- shorted capacitor of monoclinic (P21/c) ZrO2 (001) between O-ended RuO2(100) electrodes, 8 cation planes thick, clamped to the polar phase's lattice, twofold axis a along the polar phase's long axis, rutile RuO2 strained to fit the film, abrupt single-domain model: r2SCAN+rVV10 (remark: not checked against measurements; an electrode reconstructed) zero-field out-of-plane polarisation of the structure at the film centre, referenced to the cubic fluorite phase 0.0 μC cm⁻², dielectric displacement at the film centre 0.0 μC cm⁻², relative change in out-of-plane lattice spacing from bulk to film center at the same in-plane lattice 0.4 %
- a shorted capacitor of tetragonal (P4mm) KNbO3 (001) between TiN(001) electrodes, 16 cation planes thick, ending in NbO2 below and KO above, rock-salt TiN strained to fit the film, started as one domain, polarized away from the top interface: r2SCAN+rVV10 (remark: not checked against measurements; the electrode is strained by up to 6.0%; carriers spilled into the film in r2SCAN+rVV10, so barriers and fields reflect a pinned band edge, not the interface) zero-field out-of-plane polarisation of the structure at the centre of the film 35.8 μC cm⁻²
- short-circuited TiN(111)/Pca2_1-Hf0.5Zr0.5O2(001)/TiN(111) heterostructure with each electrode terminated by its Ti plane, 8 cation planes thick, ordered alloy, rock-salt TiN strained to fit the film, single domain, polarization counted from cubic fluorite, with Al in place of all the outermost cations and 1/2 O removed for each outermost cation at its top interface, polarized away from the top interface: r2SCAN+rVV10 (remark: not checked against measurements; the film became distorted at an interface) zero-field out-of-plane polarisation of the structure at the film centre, referenced to the cubic fluorite phase 42.9 μC cm⁻², dielectric displacement at the film centre 39.9 μC cm⁻², relative change in out-of-plane lattice spacing from bulk to film center at the same in-plane lattice 0.4 %, bulk value of the average out-of-plane cation–anion polar shift 0.29 Å
- short-circuited Mo(110)/HfO2(001)/Mo(110) capacitor with a polar Pca2_1 film, 8 cation planes thick, bcc Mo strained to fit the film, abrupt single-domain model, polarization counted from cubic fluorite, with 1/2 O added for each outermost cation at its top interface, polarized toward the top interface: r2SCAN+rVV10 (remark: not checked against measurements) zero-field out-of-plane polarisation of the structure at the film centre, referenced to the cubic fluorite phase 52.9 μC cm⁻², dielectric displacement at the film centre 52.5 μC cm⁻², relative change in out-of-plane lattice spacing from bulk to film center at the same in-plane lattice 0.0 %, bulk value of the average out-of-plane cation–anion polar shift 0.29 Å
- a shorted capacitor of polar (Pca21) HfO2 (001) between Cr(110) electrodes, 8 cation planes thick, bcc Cr strained to fit the film, abrupt single-domain model, polarization counted from cubic fluorite: r2SCAN+rVV10 (remark: not checked against measurements; the electrode is strained by up to 5.4%) zero-field out-of-plane polarisation of the structure at the film centre, referenced to the cubic fluorite phase 55.7 μC cm⁻², relative change in out-of-plane lattice spacing from bulk to film center at the same in-plane lattice -0.1 %
- tetragonal P4mm PbTiO3(001) slab between two VN(001) contacts held at the same potential, 16 cation planes thick, ending in TiO2 below and PbO above, rock-salt VN strained to fit the film, abrupt single-domain model, polarized away from the top interface: r2SCAN+rVV10 (remark: not checked against measurements; the electrode is strained by up to 5.3%; carriers spilled into the film in r2SCAN+rVV10, so barriers and fields reflect a pinned band edge, not the interface) zero-field out-of-plane polarisation of the structure at the centre of the film 89.6 μC cm⁻²
- shorted capacitor of monoclinic (P21/c) ZrO2 (001) between O-ended IrO2(100) electrodes, 8 cation planes thick, clamped to the polar phase's lattice, twofold axis a along the polar phase's long axis, rutile IrO2 strained to fit the film, single domain: r2SCAN+rVV10 (remark: not checked against measurements; an electrode reconstructed) zero-field out-of-plane polarisation of the structure at the film centre, referenced to the cubic fluorite phase 0.0 μC cm⁻², dielectric displacement at the film centre 0.0 μC cm⁻², relative change in out-of-plane lattice spacing from bulk to film center at the same in-plane lattice 0.6 %
- a shorted capacitor of wurtzite Al0.67Sc0.33N (0001) between Ru(0001) electrodes, 8 cation planes thick, ordered alloy with zigzag chains of the rarer cation, hcp Ru strained to fit the film, abrupt single-domain model, with 1 N added for each outermost cation at its top interface, polarized away from the top interface: r2SCAN+rVV10 (remark: not checked against measurements) zero-field out-of-plane polarisation of the structure at the film centre, referenced to the layered hexagonal structure 100.8 μC cm⁻², dielectric displacement at the film centre 98.2 μC cm⁻², relative change in out-of-plane lattice spacing from bulk to film center at the same in-plane lattice -0.6 %, bulk value of the average out-of-plane cation–anion polar shift 0.50 Å